We ran r2SCAN with HSE06 band edges on Li_Zn in Mg2CdZnO4 (space group I-42m) (remark: further charges may be stable) and found that its free-to-bound emission linewidth at 300 K (electron capture in charge state 0) is 0.57 eV.
We ran r2SCAN on a neutral Se vacancy in Ca2P2Se6 (space group P21/c) (site 4e at 0.27 0.7 0.95, Se-rich) and found that its formation energy without structural relaxation is 1.55 eV and its ΔM_net is 0.0 μB.
When SnSbSe2Br (space group P21/m) is calculated with r2SCAN+rVV10, the calculated minimum vertical band gap in the presence of SOC is 0.74 eV.
We ran r2SCAN on electron self-trapping in Ba2Bi2O7 (space group Imma) (remark: no self-trapped carrier was found) and found that its trapping energy is 0.00 eV.